First-principles data

[r2SCAN+rVV10] SnPbO2 [Pmn21], 2 + 2 superlattice: density = 7.912 g/cm³, mean distance to the nearest neighbour = 2.166 Å, lattice constant a = 3.424 Å, lattice constant b = 11.93 Å, lattice constant c = 3.677 Å, mean distance from Sn to its 3 nearest neighbours = 2.160 Å
[r2SCAN+D3(BJ)-ATM] W2Pd4CdAu [R-3m, #166], 1 + 1 superlattice (remark: doubtful: it includes the strain energy of another functional's geometry): energy of formation = -0.01 eV per atom
[PBEsol+D3(BJ)] MgSiN2 [Cm, #8] (remark: doubtful: it includes the strain energy of another functional's geometry): energy of formation = -1.21 eV per atom
[HSE] MgZnC [P4/nmm, #129], 1 + 1 superlattice: density = 4.595 g/cm³, mean distance to the nearest neighbour = 2.283 Å, lattice constant a = 3.740 Å, lattice constant c = 5.253 Å, mean distance from Mg to its 4 nearest neighbours = 2.279 Å, mean distance from Zn to its 4 nearest neighbours = 2.292 Å